Calculated properties

## Ti$_{3}$CrRu$_{4}$ [P4/mmm, No. 123], neutral vacancy on the titanium sublattice (14-fold site), 32-atom cell
r²SCAN results
remark: doubtful
net spin moment of the cell: 7.183 μB

## SrMgInAl$_{2}$ [Imm2, No. 44]
rev-vdW-DF2 results
density of states within about 0.4 eV of the Fermi level: 0.283 states/eV per atom

## Pm$_{2}$O$_{3}$ [P$\bar{3}$m1, No. 164], neutral lithium interstitial, 30-atom cell
r²SCAN results
largest shift of a host atom: 0.176 Å

## CrPd5Au6 [Immm]
PET-OMat-S (machine-learned potential) results
remark: not the ground state
formation energy: -0.09 eV per atom

## Sr$_{2}$GeO$_{4}$ [Ama2, No. 40], yttrium on the strontium site (15-fold site), 1 in 8
r²SCAN+rVV10 results
net spin moment of the cell: 1 μB
largest spin moment on one atom: 0.186 μB

## In$_{2}$B$_{3}$N$_{5}$ [Cm, No. 8], neutral vacancy on the nitrogen sublattice (site 5 of 5), 30-atom cell, from the pure elements
HSE06 results
remark: doubtful: it includes the strain energy of another functional's geometry
formation energy: 4.46 eV

## Pd9AgBi2 [P4/mmm], Zn substituting for Pd (site 2 of 4), 1 in 18
r²SCAN results
density of states within about 0.4 eV of the Fermi level: 0.498 states/eV per atom

## Sr2LuBiO6 [C2/m], neutral Sr interstitial, 30-atom cell
HSE06 results
remark: doubtful
calculated widest gap near the Fermi level: 1.817 eV